Calculated properties

## Al4P3As (Cm), neutral Vac_As center, 32-atom cell, chemical potentials of the pure elements
GGA-PBEsol results
E_form: 3.77 eV

## GeSe2 (I-42d), neutral Ge-on-Se antisite, 24-atom cell, Se-rich
GGA-PBE results
E_form: 2.04 eV

## SnPbSeTe (R3m), neutral Vac_Pb center, 28-atom cell, chemical potentials of the pure elements
PET-OMAD-S (machine-learned potential) results
E_form: 1.06 eV

## InGa2As3 (P3m1), neutral As-on-Ga antisite (site 2 of 2), 24-atom cell, from the pure elements
PET-OMat-S (machine-learned potential) results
E_form: 1.61 eV

## beta-Ge3N4 (P6_3/m), neutral Cu_i center, 28-atom supercell, N-rich conditions
GGA-PBEsol results
remark: doubtful: it includes the strain energy of another functional's geometry
E_form: 3.03 eV

## InGaZnO4 (R3m), neutral In-on-Ga antisite, 28-atom cell, from the pure elements
r²SCAN results
remark: doubtful: it includes the strain energy of another functional's geometry
E_form: 1.28 eV

## Hf4N3 (I4/mmm), neutral Vac_N center (site 2 of 2), 35-atom supercell, Hf-rich conditions
PET-OMat-S (machine-learned potential) results
E_form: 0.11 eV

## Al5GaPAs5 (P3m1), neutral P_Al center (site 2 of 5), 36-atom cell, chemical potentials of the pure elements
DFT-LDA results
remark: doubtful: it includes the strain energy of another functional's geometry
E_form: 1.36 eV

## Mg6SeSTe4 (C2/m), neutral Vac_Te center (site 2 of 2), 36-atom cell, chemical potentials of the pure elements
PBE+D3 results
remark: doubtful: it includes the strain energy of another functional's geometry
E_form: 3.04 eV

## Ga2InP3 (P6_3mc), neutral Vac_Ga center (site 1 of 2), 36-atom cell, chemical potentials of the pure elements
r2SCAN+D4+SOC results
remark: doubtful: it includes the strain energy of another functional's geometry
E_form: 4.80 eV

## Mo2Ti2CN (I-4m2), neutral Vac_Mo center, 30-atom cell, chemical potentials of the pure elements
GGA-PBE results
E_form: 2.21 eV

## Zr2CN (Pmmm), neutral Vac_Zr center (next to 2 C and 4 N), +3% equibiaxial strain in (100) ∥ cubic {110}, supercell size: 32 atoms, pure elemental reservoirs
GGA-PBE results
remark: doubtful: it includes the strain energy of another functional's geometry
E_form: 4.86 eV

## Ta3ZrC4 (P2_1/m), neutral Vac_C center (next to 5 Ta and 1 Zr), 32-atom cell, chemical potentials of the pure elements
r²SCAN results
E_form: 0.89 eV

## MgO, neutral Vac_Mg center, 32-atom supercell, Mg-rich conditions
r²SCAN results
remark: doubtful: it includes the strain energy of another functional's geometry
E_form: 9.29 eV

## WNbS2Te2 (P-6m2), neutral Vac_Nb center, 24-atom cell, chemical potentials of the pure elements
SevenNet-0 (machine-learned potential) results
remark: doubtful: it includes the strain energy of another functional's geometry
E_form: 1.50 eV

## Ta2O5 (Cmmm), neutral Vac_Ta center, 28-atom supercell, O-rich conditions
optB86b-vdW results
remark: doubtful: it includes the strain energy of another functional's geometry
E_form: 3.20 eV